DFT results

Formula & Theory & Remark & Result \\
\hline
P_Cl in free-standing monolayer β-ZrNCl & rev-vdW-DF2 & not checked against measurements & formation energy when neutral (from black P and Cl2 gas) 4.64 eV \\
Sc substitutional at the Se site of freestanding single-layer 2H-WSe$_2$ & r²SCAN+rVV10 & not checked against measurements & formation energy of the neutral defect with hcp Sc and solid Se as references 2.17 eV \\
Pd adatom on freestanding monolayer 1T-ZrS$_2$ & r²SCAN+rVV10 & not checked against measurements & neutral defect formation energy referenced to fcc Pd 0.47 eV \\
Co on Hf's site in free-standing monolayer 1T-HfSe2 & HSE & depends on the cell's size; a hybrid suits the metal reservoir poorly; not checked against measurements & formation energy when neutral (from hcp Co and hcp Hf) 4.80 eV \\
Y on B's site in free-standing monolayer h-BN & HSE & depends on the cell's size; not checked against measurements & neutral formation energy E_f⁰ (hcp Y, α-B references) 2.93 eV \\
Al on Sn's site in free-standing monolayer SnSe (puckered) & rev-vdW-DF2 & a lower bound, as the guest's own compounds aren't counted; not checked against measurements & E$_{form}$ of the neutral defect, Sn-rich, Al reference: fcc bulk 0.07 eV; E$_{form}$ of the neutral defect, Se-rich, Al reference: fcc bulk -0.62 eV \\
As_Ga point defect in suspended monolayer GaS & rev-vdW-DF2 & not checked against measurements & neutral formation energy referenced to solid As and solid Ga 2.49 eV \\
Sn on Mo's site beside an adatom of H in free-standing monolayer 2H-MoS2 & r²SCAN+rVV10 & not checked against measurements & formation energy when neutral (from α-Sn, H2 gas and bcc Mo) 5.26 eV \\
Al adatom on freestanding monolayer 1T-SnS$_2$ & rev-vdW-DF2 & depends on the cell's size; the adatom has sunk in, nearly as a split interstitial; the same atoms are lower as another defect; not checked against measurements & neutral defect formation energy referenced to fcc Al -0.46 eV \\
substitutional Co on the Pd site in a freestanding pentagonal PdS$_2$ monolayer & r²SCAN+rVV10 & a lower bound, as the guest's own compounds aren't counted; not checked against measurements & E^f[D^0] at the S-rich limit, with hcp Co as the Co reservoir -0.33 eV; E^f[D^0] at the Pd-rich limit, with hcp Co as the Co reservoir 0.32 eV \\
Pd adatom on freestanding monolayer 1T-ZrSe$_2$ & rev-vdW-DF2 & not checked against measurements & neutral defect formation energy referenced to fcc Pd 0.40 eV \\
adjacent substitutional niobium (on the tungsten site) and fluorine (on the sulfur site) in free-standing monolayer 2H-WS$_2$ & HSE & not checked against measurements & formation energy when neutral (from bcc Nb, F2 gas, bcc W and α-S) -2.39 eV \\
OH on S's site in free-standing monolayer GeS (puckered) & HSE & not checked against measurements & formation energy when neutral (from O2 gas, H2 gas and α-S) -0.60 eV \\
In adatom on freestanding monolayer 1T-PtS$_2$ & rev-vdW-DF2 & not checked against measurements & formation energy in the neutral charge state (μ_In from bulk In) 0.57 eV \\
N adsorbed on free-standing single-layer MoSi$_2$N$_4$ & r²SCAN+rVV10 & not checked against measurements & defect formation energy in the neutral charge state, with the chemical potential set by N$_2$ gas 4.68 eV \\
Pb_Ga point defect in suspended monolayer GaSe & HSE & not checked against measurements & E$_f$(q=0) relative to fcc Pb and solid Ga 1.97 eV \\
Ge adatom defect in free-standing monolayer MoSe$_2$ (2H phase) & rev-vdW-DF2 & not checked against measurements & formation energy when neutral (from diamond-structure Ge) 2.60 eV \\